First-principles data

Ta (Im-3m), interstitial Br, under 1 bar each of HBr and H2, if no compound forms | RPBE on rescaled r²SCAN geometries (remark: not checked against measurements) | common logarithm of the equilibrium Br-to-host atom ratio in solid solution at 100 °C: -69.4 | common logarithm of the equilibrium Br-to-host atom ratio in solid solution at 400 °C: -40.8 | common logarithm of the equilibrium Br-to-host atom ratio in solid solution at 800 °C: -27.4
a free-standing (010) film of 6 cation layers cut from polar orthorhombic (Pca21) HfO2, polar axis c, 2×1 cell, bare, doped with 1 Ti for Hf per 53 Å² cell, dopants in the second cation layer at the face with the higher vacuum level before doping | one-shot HSE06 on r²SCAN+rVV10 orbitals and geometries (remark: not checked against measurements) | dopant formation energy with rutile TiO2 as source and monoclinic HfO2 as sink: -0.309 eV per Ti
unsupported 5-cation-layer Hf0.5Zr0.5O2 (211) slab cleaved from the antipolar Pbca phase, hkl for a, b, c = 10.0, 5.2, 5.1 Å, Hf and Zr on alternating planes, lateral lattice relaxed, per-area values on the as-cut area, no adsorbates | one-shot HSE06 on r²SCAN+rVV10 orbitals and geometries (remark: not checked against measurements; the k-mesh can miss a band edge) | electron affinity χ referenced to the bulk CBM on the side with the higher vacuum level: 2.58 eV | electron affinity E_vac − EC (bulk EC, lower of the two faces' vacuum levels): 2.52 eV
zircon-type HfSiO4, Ti_Hf-H_i complex, lowest-energy configuration for each charge state | HSE06 (remark: not checked against measurements) | ΔV_rel (q = +1, EF = EV): -4.3 Å³ | V_rel (q = +1, EF = CBM): -0.3 Å³ | change in formation energy per unit tensile biaxial strain in the (001) plane for charge state +1 with the Fermi level at the valence band maximum: 88 meV/% | dE_f/dε for uniaxial stress ∥ [100] (ε > 0 in tension, q = +1, EF = E_VBM, min. over orientations): -2 meV/% | maximum strain derivative of the defect formation energy over orientations, uniaxial tension along [100], charge state +1, Fermi level at the VBM: 86 meV/%
shorted capacitor of tetragonal (P4mm) PbZr0.5Ti0.5O3 (001) between Ru(0001) electrodes, 11 cation planes thick, ending in PbO, ordered alloy, hcp Ru strained to fit the film, single domain | r²SCAN+rVV10 (remark: not checked against measurements; an interface reacted) | Ez in the film (+z along the out-of-plane polarization): 3.1 MV/cm
ZrO2 in space group Pca2₁ (No. 29), film constrained in plane to the (011) net of the polar phase, biaxially strained by -1%, in its own energetically favored orientation | LDA (remark: not checked against measurements) | ΔE relative to the polar Pca2_1 film: 0.0 meV per formula unit
α-cristobalite SiO2(101) with 4.9 single Si-OH groups per nm², reaction O-MoCl4* + H2O2 → O-MoCl3(OOH)* + HCl (co-reactant's ligand exchange; following O-H* + MoCl5 → O-MoCl4* + HCl; the grafted Mo is bonded to one O of the surface), lateral cell area of 1.63 nm² | transition-state theory on HSE06-D3(BJ)//r²SCAN+rVV10 with a CCSD(T) cluster correction (remark: r2SCAN+rVV10 missed its lab check on barriers; a lower path may exist; the products lie above the transition state; the saddle may be that of another motion) | lg(k/s⁻¹), adsorbed state → TS, at 400 °C: 7.3
In-Ga-Zn oxide (amorphous, 3:1:1 metal atomic ratio), In atom (bonded to 4 O; to 5 O without the defect; 2.02 Å from the defect) at an O vacancy (charge +2; the missing O was bonded to 2 In and 1 Ga; nearest metals Ga at 1.8 Å, In at 2.0 Å, In at 2.5 Å, In at 3.4 Å and Zn at 3.5 Å) | r²SCAN (remark: not checked against measurements; a learned potential made the glass; includes a lasting rearrangement of the glass; without the cell's charged background, about 0.2 eV higher per unit of positive charge; with the core hole its sign may differ) | In 1s binding energy shift in the initial-state approximation, relative to the In mean in the pristine film: 0.63 eV | defect-induced initial-state shift in the In 1s binding energy of the same atom: 0.32 eV
amorphous In-Zn oxide (In:Zn = 1:5), O atom (bonded to 1 In and 3 Zn; to 1 In and 4 Zn without the defect; 3.25 Å from the defect) at an O vacancy holding one H (charge -1; as H on metal; the missing O was bonded to 1 In and 3 Zn; nearest metals Zn at 1.9 Å, Zn at 2.0 Å, Zn at 2.1 Å, In at 2.6 Å and Zn at 3.1 Å) | r²SCAN (remark: such values missed their lab check; a learned potential made the glass; metals trap two of the electrons, and in HSE06 such forms are almost never as stable as charge +1) | ¹⁷O quadrupole coupling C_Q (eQV_zz/h): -2.12 MHz | electric-field-gradient (EFG) asymmetry η: 0.76
In-Ga-Zn oxide (amorphous, 2:3:1 metal atomic ratio), Ga atom (bonded to 4 O; 2.57 Å from the defect) at an O vacancy holding two H (charge +2; as one H on metal and a hydroxyl; the missing O was bonded to 2 In and 1 Ga; nearest metals Ga at 1.8 Å, In at 2.1 Å, In at 2.5 Å, Ga at 2.9 Å and Zn at 3.1 Å) | r²SCAN (remark: not checked against measurements; a learned potential made the glass; without the cell's charged background, about 0.2 eV higher per unit of positive charge; with the core hole its sign may differ) | Ga 1s binding energy shift in the initial-state approximation, relative to the Ga mean in the pristine film: -0.20 eV | defect-induced initial-state shift in the Ga 1s binding energy of the same atom: 0.05 eV
otherwise clean Si(001)-2×1, with its top layer of Ge, reaction C3H7* → H* + C3H6(g) (β-hydride elimination; the group's β H atom goes to a surface Ge atom that is two bonds from its site) at the two atoms of one dimer (Ge-C3H7 and Ge-H), 2.36 nm² cell | HSE06-D3(BJ)//r²SCAN+rVV10 (remark: not checked against measurements; a state with two lone dangling bonds may have a lower, spin-polarized form) | ΔE_rxn (to separated products): 2.02 eV | ΔEr to the adsorbed state, before desorption: 1.19 eV | ΔE_des (gaseous product): 0.83 eV
γ-InSe (R3m) doped with Cd on 3.12% of the In sites (5.3×10²⁰ cm⁻³), bulk layered crystal, periodic neutral dopants, site beside 3 Se and 1 In (lower half of its layer, along z), undoped r2SCAN+rVV10 lattice, site symmetry 3m, no SOC | LAK on r²SCAN+rVV10 geometries (remark: the same calculation in HSE06 missed its lab check; another form is close in energy, and other methods may prefer it) | Burstein–Moss shift of the undoped host at the same hole concentration in the rigid-band approximation: 0.598 eV | optical m* (undoped host, RBA, same hole density p): 0.560 mₑ | unscreened intraband plasma energy ħω_p of the dopant-free host with the Fermi level rigidly shifted to the same hole density: 1.14 eV